| compound | symmetry | case | functional | result | measured |
|---|---|---|---|---|---|
| SrHg5In | I-4m2 | - | r2SCAN meta-GGA | density 10.88 g/cm³; cohesive energy 1.17 eV/atom; states at Fermi level 0.39 per eV per atom | - |
| Gd2Os3Ir6B6 | P6/mmm | - | r2SCAN meta-GGA | density 14.84 g/cm³; energy above competing phases 106 meV/atom; cohesive energy 7.10 eV/atom; states at Fermi level 0.34 per eV per atom | - |
| Rb2FeVO5 | P212121 | - | r2SCAN meta-GGA | density 3.34 g/cm³; energy above competing phases 16 meV/atom; cohesive energy 5.01 eV/atom | - |
| plumbous bromide | R-3m | - | vdW-DF-cx | density 5.74 g/cm³; energy above competing phases 31 meV/atom | PbBr2 (Pnma): density = 6.67 g/cm³ |
| RbSc2F7 | Cmmm | - | r2SCAN+rVV10 | density 3.63 g/cm³; energy above competing phases -12 meV/atom; cohesive energy 5.65 eV/atom | - |
| Ba2Ta2Nb3O9 | P4/mmm | - | r2SCAN meta-GGA | density 8.28 g/cm³; energy above competing phases 23 meV/atom; cohesive energy 6.87 eV/atom; states at Fermi level 0.15 per eV per atom | - |
| CoNbO4 | P-421m | - | r2SCAN+U | density 5.83 g/cm³; energy above competing phases 65 meV/atom | - |
| Sr2MnOF5 | C2/m | - | r2SCAN+U | density 4.93 g/cm³ | - |
| ZrFe3CoP2 | R3m | - | r2SCAN meta-GGA | density 6.93 g/cm³; cohesive energy 5.06 eV/atom; states at Fermi level 0.31 per eV per atom | - |
| HgPd(CN)2 | Imm2 | - | DFT-LDA | density 6.10 g/cm³; states at Fermi level 0.05 per eV per atom | - |
| NdMgAg2 | Fm-3m | - | DFT (PBE) | density 6.95 g/cm³; energy above competing phases 0 meV/atom; states at Fermi level 1.06 per eV per atom | - |
| cadmium indium oxide | P4_122 | NSP calculation | r2SCAN meta-GGA | density 6.99 g/cm³; cohesive energy 4.09 eV/atom | CdIn2O4 (spinel, Fd-3m): density = 6.92 g/cm³ (powder) |
| LiBePO4 | R3 | - | r2SCAN meta-GGA | density 2.71 g/cm³; energy above competing phases -32 meV/atom; cohesive energy 5.58 eV/atom | - |
| ScMoC2 | P-6m2 | - | r2SCAN meta-GGA | density 6.02 g/cm³; energy above competing phases 70 meV/atom; cohesive energy 6.61 eV/atom; states at Fermi level 0.20 per eV per atom | - |
| Ca2ZnAl3 | R-3m | - | r2SCAN meta-GGA | density 3.03 g/cm³; energy above competing phases 11 meV/atom; cohesive energy 3.08 eV/atom; states at Fermi level 0.49 per eV per atom | - |
| KCr2Te2 | I4/mmm | - | DFT (PBE) | density 4.81 g/cm³; cohesive energy 3.09 eV/atom; states at Fermi level 0.63 per eV per atom | - |